Computed values

Compound, Space group, Theory, Result
monoclinic Th2OsInPb, "P2_1/m, No. 11", r2SCAN, interband part of Im ε(ω) at a photon energy of 3 eV 17; interband part of Im ε(ω) at a photon energy of 5 eV 9.8
orthorhombic HfMo3, "Immm, No. 71", r2SCAN, interband part of Im ε(ω) at a photon energy of 3 eV 22; interband part of Im ε(ω) at a photon energy of 5 eV 16
Ta6SnSb, Pm-3, r2SCAN, interband part of Im ε(ω) at a photon energy of 0.5 eV 61; interband part of Im ε(ω) at a photon energy of 0.75 eV 41; interband part of Im ε(ω) at a photon energy of 1 eV 32; interband part of Im ε(ω) at a photon energy of 1.25 eV 27; interband part of Im ε(ω) at a photon energy of 1.5 eV 29; interband part of Im ε(ω) at a photon energy of 2 eV 25
hexagonal CrCoGe, "P6_3/mmc, No. 194", r2SCAN, interband part of Im ε(ω) at a photon energy of 0.5 eV 34; interband part of Im ε(ω) at a photon energy of 0.75 eV 32; interband part of Im ε(ω) at a photon energy of 1 eV 27; interband part of Im ε(ω) at a photon energy of 1.25 eV 32; interband part of Im ε(ω) at a photon energy of 1.5 eV 23; interband part of Im ε(ω) at a photon energy of 2 eV 15